Computed values

Compound, Symmetry, Functional, Remark, Result
NdIrP, I41md, DFT (r2SCAN), -, interband ε2 (0.5 eV) 44; interband ε2 (0.75 eV) 20; interband ε2 (1 eV) 25; interband ε2 (1.25 eV) 23; interband ε2 (1.5 eV) 20; interband ε2 (2 eV) 17
Pb2CdTeO6, C2/c, DFT (r2SCAN), -, distance to the next valence band 0.00 eV
LaCo3Zn2, P6/mmm, DFT (r2SCAN), -, "electrons per atom (filled shells, Zn 3d) 9.9; band centre from the Fermi level (filled shells, Zn 3d) -7.61 eV"
Mg3Ag6Al2, P-1, DFT (r2SCAN), -, states at the Fermi level per eV per atom of its element (Ag 4d) 0.035; states at the Fermi level per eV per atom of its element (Al 3p) 0.34
La3AuGa3, C2/m, DFT (r2SCAN), -, mean Bader charge (La) 1.38 e; mean Bader charge (Au) -1.34 e; mean Bader charge (Ga) -0.93 e
Sc4Nb2Sn3N3, C2/c, DFT (r2SCAN), -, nearest neighbours (Sc–N) 2.19 Å; nearest neighbours (Nb–N) 2.21 Å; nearest neighbours (Sc–Sn) 3.02 Å
VNi4Pt3, I4/mmm, DFT (r2SCAN), -, interband ε2 (0.5 eV) 164; interband ε2 (0.75 eV) 111; interband ε2 (1 eV) 69; interband ε2 (1.25 eV) 54; interband ε2 (1.5 eV) 47; interband ε2 (2 eV) 30
Rb2PbPuTe4, P2/m, r²SCAN+rVV10, -, electron effective mass 7.10 m_e
Na3HfV2S6, C2/m, r²SCAN shifted to the HSE06 gap, -, direct absorption at 589 nm 0.23 per μm; efficiency of an ideal solar cell 0.5 μm thick by direct absorption 21.5 %
Tb2GeNbN5, Cmc21, DFT (r2SCAN), -, hole mass (along c) 0.66 m_e; hole mass (along a) 0.83 m_e; hole mass (along b) 1.8 m_e
Co2PtSe6, C2/m, r²SCAN+rVV10, -, unscreened plasma energy of free electrons 2.57 eV; least unscreened plasma energy over polarisations 1.39 eV; lowest plasmon 21.06 eV; sunlight absorbed by an opaque piece 54 %; daylight through a 10 nm film 27 %; width of hyperbolic range 0.00 eV
Lu2NiMnO6, P21/c, r²SCAN+U, -, electron mass (along b) 1.9 m_e; electron mass (at 8° from the normal to the ab plane) 2.6 m_e; electron mass (at 8° from a) 5.3 m_e
Na7PaO6, R3, r²SCAN shifted to the HSE06 gap, -, refractive index at long wavelengths 1.70; electronic permittivity 2.89; refractive index at 589 nm 1.73; birefringence at long wavelengths 0.010; birefringence at 589 nm 0.011; Abbe number 30
PdTe2Se4, Cmmm, r²SCAN+rVV10, -, states at the Fermi level per eV per atom of its element (Pd 4d) 0.61; states at the Fermi level per eV per atom of its element (Te 5s) 0.033; states at the Fermi level per eV per atom of its element (Te 5p) 0.38; states at the Fermi level per eV per atom of its element (Se 4p) 0.44
TaCoAl, Cmcm, DFT (r2SCAN), -, formation energy -0.33 eV/atom
Rb2InHCl6, Cm, r²SCAN+rVV10, -, energy above hull 25 meV/atom; cohesive energy 3.11 eV/atom; density 3.10 g/cm³
Ni6Zn5Ge, Immm, DFT (r2SCAN), -, interband ε2 (3 eV) 7.5; interband ε2 (5 eV) 8.6
Bi2Te7Cl8, P-1, r²SCAN+rVV10 shifted to the HSE06 gap, -, calculated onset above band gap 0.00 eV; onset of direct absorption at 10 per μm 2.16 eV; direct absorption at 589 nm 6.5 per μm; efficiency of an ideal solar cell 0.5 μm thick by direct absorption 30.2 %
FeRh4Ga5, P4/mmm, DFT (r2SCAN), -, field gradient Vzz (Fe) -2.09 ×10²¹ V/m²; field gradient's asymmetry (Fe) 0.94
PdZn5, Cmmm, DFT (r2SCAN), -, states at the Fermi level per eV per atom of its element (Pd 4d) 0.12; states at the Fermi level per eV per atom of its element (Zn 3d) 0.005
MgAg6Al2, P42/mnm, DFT (r2SCAN), -, wavelength (dip in reflectance) 420 nm; reflectance (dip in reflectance) 64 %
CsPm3F10, Fm-3m, DFT (r2SCAN), 4f levels left out, energy above hull 0.0 meV/atom; density 5.77 g/cm³
La4P3Te, P63/mmc, r²SCAN+rVV10, -, unscreened plasma energy of free electrons 2.46 eV; least unscreened plasma energy over polarisations 0.81 eV; lowest plasmon 1.07 eV; interband onset 0.39 eV; width of clear window above plasmon 0.00 eV; sunlight absorbed by an opaque piece 66 %
YNi2Ga3, P6/mmm, DFT (r2SCAN), -, field gradient Vzz (Ni) 2.96 ×10²¹ V/m²; field gradient's asymmetry (Ni) 0.30; quadrupole coupling size (Ni) 11.6 MHz; highest NQR line (Ni) 5.88 MHz